Q: What does r²SCAN+SOC give for the (001) face of Cs$_2$PdH$_2$ (space group Pnnm) (10.8 Å thick film) (remark: doubtful: it includes the strain energy of another functional's geometry)?
A: The surface energy γ is 0.20 J/m^2.

Q: What does SevenNet-l3i5 (machine-learned potential) give for the (100) face of Nb$_3$Ni$_5$Sb$_5$ (space group C2) (13.8 Å thick film)?
A: The surface energy γ is 1.14 J/m^2.

Task: estimate the GGA-PBEsol result for the (110) surface of HfTi2AlN (space group Cmcm) (11.9 Å film).
Answer: surface energy γ 2.54 J/m^2

Q: What does GGA-PBEsol give for the (11$\bar{2}$0) face of Sc$_4$SnC$_2$Se (space group P$\bar{6}$m2) (8.5 Å thick film)?
A: The surface energy γ is 1.60 J/m^2.